Calculated properties

HSE06 predicts that InGa₂Al₃As₂P₄ (space group P1) has a calculated lowest direct bandgap of 2.307 eV.